First-principles data

* methylated a-SiO₂ (SiOCH model) with 2.8 Si-CH₃ and 1.4 OH per nm², reaction O-H* + Ru(acac)2(CO)2 → O-Ru(acac)(CO)2* + Hacac (Ru(acac)2(CO)2 = bis(acetylacetonato)dicarbonylruthenium) at a full inhibitor layer of bis(dimethylamino)dimethylsilane (bound by SiMe2(NMe2)2 + H* → SiC4H12N* + C2H7N; 0.7 per nm²), cell footprint 1.45 nm²: r²SCAN+rVV10 (remark: not checked against measurements; one patch of a glass that a learned potential made; the slab may have a lower form) ΔE, separated reactants → adsorbed products 0.29 eV, ΔE, separated reactants → separated products 1.53 eV
* In,Ta-codoped polar orthorhombic Hf₀.₅Zr₀.₅O₂ (Pca2₁) with 12.5% In and 12.5% Ta on the cation sites, unstressed, one Hf₁₂Zr₁₂In₄Ta₄O₆₄ SQS, uniform polarization inversion, SA-type oxygen displacement across the cation planes, Pbcm structure on the path: r²SCAN+rVV10 (remark: not checked against measurements) ferroelectric switching energy barrier 139.8 meV per formula unit, ΔE(reversed − initial), same dopant site occupancy 1.4 meV per formula unit, P_s along c (ΔP/2) 68.0 μC/cm2
* CNTi₂ (space group I4₁/amd), interstitial Ag atom (Agᵢ), ordered alloy: PBEsol on r²SCAN geometries (remark: not checked against measurements; it pushes an atom of C off its site) impurity formation energy of Ag with μ_Ag = E_bulk(Ag) 10.50 eV
* a-Ga-Zn-O (cation ratio Ga:Zn = 1:5), H atom (neighbours Ga at 1.60 Å (which has 4 O), Zn at 1.77 Å (4 O); nearest O at 2.61 and 2.72 Å) at an O vacancy holding one H (charge -1; as H on metal; the missing O was bonded to 2 Ga and 1 Zn; nearest metals Ga at 1.7 Å, Zn at 1.8 Å, Ga at 2.5 Å, Zn at 3.1 Å and Zn at 3.3 Å): r2SCAN (remark: such values missed their lab check, which had only other elements; a learned potential made the glass; metals trap two of the electrons, and in HSE06 such forms are almost never as stable as charge +1) electric quadrupole coupling constant C_Q of the ²H nucleus 0.095 MHz, quadrupolar asymmetry parameter η_Q 0.03